Computed values

1. an SnS-type monolayer of Ge2SSe (Ge and S above, Ge and Se below), relaxed from a polar start: HSE06 on r²SCAN+rVV10 geometries (remark: not checked against measurements; another form is lower than the polar one) E_VBM referred to the vacuum level above, on the Γ–X path at 0.76 of its length from Γ -5.375 eV, conduction band edge at a fraction 0.80 of the path from Γ to Y with respect to the vacuum level above the slab -3.206 eV